DFT results

Q: What does DFT-LDA give for Ba₂PbSc₄O₉ (R3̄m, No. 166) (remark: doubtful: it includes the strain energy of another functional's geometry)?
A: The formation energy is -3.47 eV per atom.

Task: estimate the RPA@r2SCAN result for Li3AlGa2O6 (C2/m) (remark: doubtful: it includes the strain energy of another functional's geometry).
Answer: formation energy -2.50 eV per atom

Q: What does DFT (PBEsol) give for MoCo₂Al (P4/mmm, No. 123)?
A: The formation energy is -0.32 eV per atom.

Task: estimate the r2SCAN meta-GGA result for YCo₄Sn₆ (I4̄2m, No. 121).
Answer: formation energy -0.15 eV per atom

Task: estimate the r2SCAN-L result for LaZrPd₂ (P4/mmm, No. 123) (remark: doubtful: it includes the strain energy of another functional's geometry).
Answer: formation energy -0.63 eV per atom

Q: What does TM give for WTiO₄ (I4̄m2, No. 119)?
A: The formation energy is -2.39 eV per atom.

Task: estimate the mBEEF result for HfCoAl₂ (Cmcm, No. 63) (remark: doubtful: it includes the strain energy of another functional's geometry).
Answer: formation energy -0.56 eV per atom

Task: estimate the N12 result for CsSnBi (P6₃mc, No. 186) (remark: doubtful: it includes the strain energy of another functional's geometry).
Answer: formation energy -0.21 eV per atom